Calculated properties

crystal & space group & case & method & remark & result \\
\hline
α-Al$_2$O$_3$ & R$\bar{3}$c & Ni interstitial (Ni$_{i}$), charge +1, spin 1/2, about Ci symmetry, nucleus: Al with 6 O at 1.83 to 1.99 Å, 3.7 Å from the atom with the most spin, mean of 2 alike & r²SCAN on HSE06 geometries & the isotropic part lacks core polarization & isotropic ²⁷Al hyperfine coupling a -2.15 MHz; axial ²⁷Al hyperfine coupling b (A∥ = a + 2b) 0.34 MHz \\
bare tetragonal SrTiO3(001), TiO2-ended & - & ordered monolayer of C6H6O (R-OH → RO* + H*, R = phenyl, H* on a surface anion) & BEEF-vdW on rev-vdW-DF2 geometries & not checked against measurements; a small difference, which magnifies errors & reaction energy per added molecule (on going from 2.20 to 3.30 per nm², negative if favourable) -1.0 eV; reaction energy per added molecule (on going from 3.30 to 4.95 per nm², negative if favourable) -1.1 eV \\
the aqueous cleavage of the Si-O bond of SiF3-OAl(OH)3⁻ (a cluster model of a silicate of Al) by F⁻ & - & 3 further explicit waters, etchant at 1 mol/L, associative path & PBE0-D3(BJ)/SMD//B3LYP-D4 & this method missed its lab check; in ωB97M-V/SMD it lies below a neighboring minimum, so is no barrier from that side; continuum solvation is poor at so high a charge; includes the metal's uptake of water; the metal may hold too few waters; forms with a further bridge, which can be much lower, were left out & Gibbs energy of the first transition state relative to the separated reactants (Si-F forms, 25 °C) 39.1 kJ/mol \\
amorphous oxide of In and Ga in the atomic ratio 1:1 & - & O atom (bonded to 2 In and 1 Ga; to 2 In and 2 Ga without the defect; 2.87 Å from the defect) at an O vacancy holding one H (charge -1; as H on metal; the missing O was bonded to 4 In; nearest metals In at 2.0 Å, In at 2.1 Å, In at 2.3 Å, In at 2.4 Å and In at 3.8 Å) & r²SCAN & such values missed their lab check; a learned potential made the glass; it may ionize in a larger cell; metals trap two of the electrons, and in HSE06 such forms are almost never as stable as charge +1 & quadrupole coupling C_Q of ¹⁷O 2.66 MHz; field-gradient asymmetry η 0.24 \\
amorphous oxide of In and Zn in the atomic ratio 5:1 & - & O atom (of a hydroxyl; neighbours Zn at 2.07 Å (which has 4 O), In at 2.14 Å (5 O); H at 0.994 Å; 0.99 Å from the defect) at interstitial H (charge -1; as a hydroxyl; nearest metals Zn at 2.5 Å, In at 2.6 Å, In at 2.9 Å, In at 2.9 Å and In at 3.0 Å) & HSE06 ΔSCF on r²SCAN geometries & a learned potential made the glass; it may ionize in a larger cell; metals trap two of the electrons, and in HSE06 such forms are almost never as stable as charge +1; without the cell's charged background, about 0.2 eV higher per unit of positive charge & core-level O 1s binding-energy shift (relative to its element's mean in the defect-free film) 0.80 eV \\
the reactant complex of the gas-phase reaction HfCp2Cl2 + cyclo[OSiH2OSiH2] → Hf(OSiH2OSiH2(cyclo[CHCHCHCHCH]))CpCl2 & - & singlet; second reactant: a molecular model of a siloxane ring of two Si; surface modeled: silica & ωB97M-V//ωB97X-D3(BJ) & not checked against measurements & enthalpy at 298 K relative to the separated reactants -54.4 kJ/mol \\
amorphous Ga-Zn oxide (Ga:Zn = 5:1) & - & Ga atom (neighbours O at 1.84, 1.85 and 1.86 Å; H at 1.58 Å; nearest metal Ga at 3.00 Å; 1.58 Å from the defect) at interstitial H (charge -1; as H on metal; nearest metals Ga at 1.6 Å, Zn at 1.9 Å, Ga at 3.0 Å, Ga at 3.2 Å and Ga at 3.2 Å) & r²SCAN & such values missed their lab check; a learned potential made the glass; usually not the lowest form at this charge & quadrupole coupling C_Q of ⁷¹Ga -5.2 MHz; field-gradient asymmetry η 0.88 \\
aqueous cleavage of the Si-H bond of SiF3-H by F⁻ with NH4⁺ & - & microsolvated by 3 additional H2O, c(preassociated etchant) = 1 mol/L, associative path & DLPNO-CCSD(T)/CBS//B3LYP-D4 plus ωB97M-V/SMD solvation & this method missed its lab check; the change with temperature is unreliable & log10 of the Eyring rate per bond in s⁻¹ (80 °C, 1 mol/L of preassociated etchant) 1.0 \\
hydrogen interstitial defect in amorphous In-Ga-Zn oxide of metal composition In:Ga:Zn = 1:2:1 & - & 171-atom cell, configuration 6 & HSE06 + transition-state theory with r²SCAN prefactors & a learned potential made the glass; the activation energy is too high, to judge by measurements & activation energy of the defect's diffusivity (charge +1, 100 to 400 °C) 0.84 eV; log10 of the diffusivity's Arrhenius prefactor in cm²/s (charge +1, 100 to 400 °C) -2.6 \\
zinc-blende CdTe & F-43m & Tc on Cd's site, net spin 4 μB at charge +1 and 5 μB at charge 0 & DD-r²SCAN & the spin is unsure; such values missed their lab check & effective phonon energy (charge +1, along the +1/0 configuration coordinate) 7 meV; relaxation energy (charge 0, from the geometry of charge +1) 0.31 eV; Huang Rhys factor (charge 0, from the geometry of charge +1) 37; effective phonon energy (charge 0, along the +1/0 configuration coordinate) 8 meV; emission width at 0 K (electron capture at charge +1) 0.13 eV \\
product complex of the gas-phase ligand exchange SiH2I2 + Al(N(CH3)2)3 → SiH2IN(CH3)2 + Al(N(CH3)2)2I & - & S = 0 & PW6B95-D3(BJ)//ωB97X-D3(BJ) & not checked against measurements & enthalpy at 298 K relative to the separated reactants -178.7 kJ/mol \\
In-Ga-Zn oxide (amorphous, 5:1:3 metal atomic ratio) & - & O atom (of those within 4 Å) whose 1s level changes most at an O vacancy (charge 0) & r²SCAN with half a core hole & such values missed their lab check; a learned potential made the glass; some sites may ionize in a larger cell; some sites aren't minima in HSE06 & centroid of the O K-edge absorption (over 528 to 548 eV, with 1 eV broadening, calibrated to ZnO's measured peak, mean over 21 sites) 538.54 eV; centroid of the O K-edge absorption (over 528 to 548 eV, with 1 eV broadening, calibrated to ZnO's measured peak, lowest of 21 sites) 538.00 eV; centroid of the O K-edge absorption (over 528 to 548 eV, with 1 eV broadening, calibrated to ZnO's measured peak, highest of 21 sites) 539.18 eV; scatter (1σ) of the centroid of the O K-edge absorption (over 21 sites) 0.33 eV; centroid of the O K-edge absorption (over 528 to 548 eV, with 1 eV broadening, calibrated to ZnO's measured peak, mean over the 6 sites where it's bonded to 2 In and 1 Ga) 538.54 eV; centroid of the O K-edge absorption (over 528 to 548 eV, with 1 eV broadening, calibrated to ZnO's measured peak, mean over the 5 sites where it's bonded to 3 In and 1 Zn) 538.22 eV \\
bixbyite In2O3 & Ia-3 & N on O's site next to Ti on In's site, charge +1, spin 1/2, on the In site with 6 O at a mean 2.19 Å, about C1 symmetry, nucleus: Ti with 5 O at 1.90 to 2.19 Å and 1 N at 2.02 Å, part of the defect, 2.02 Å from the atom with the most spin & HSE06 & not checked against measurements; this charge is never the stable one & quadrupole coupling eQVzz/h of ⁴⁷Ti -23.6 MHz; field-gradient asymmetry η 0.13 \\
zinc-blende SiGe & - & Sn–F defect pair (Sn$_{Ge}$–F$_{i}$), an ordered alloy, charge -1, C3v symmetry, local vibrational mode: the 3rd highest of 3, 2-fold degenerate, in a phonon gap & RPBE at r²SCAN's lattice & its lab check passed, but had no case like this; may depend on the cell's size and k-points & harmonic wavenumber 252 cm-1 \\
O_i point defect near the interface of a-HfO$_2$ on a-InGaZn$_4$O$_7$ & - & 2.4 Å deep in the a-HfO$_2$ layer measured from interface 1, with bonds to 3 Hf and 1 O when charged +2, and to 4 Hf when charged -2 & r²SCAN & one site in one model; the glass itself may hold the carrier; includes a wider rearrangement of the stack; the defect moves or rebonds away from this site; not converged with the cell's size; the same calculation in HSE06 missed its lab check & transition level above valence band of amorphous InGaZn4O7 (0/-2) 1.20 eV \\
In-Ga-Zn oxide (amorphous, 2:3:1 metal atomic ratio) & - & Ga atom (bonded to 4 O; 3.81 Å from the defect) at interstitial H (charge +1; as a hydroxyl; nearest metals Ga at 2.4 Å, In at 2.5 Å, Ga at 2.5 Å, Ga at 2.8 Å and Ga at 3.0 Å) & HSE06 on r²SCAN geometries & such values missed their lab check; a learned potential made the glass; includes a lasting rearrangement of the glass & quadrupole coupling C_Q of ⁷¹Ga -12.8 MHz \\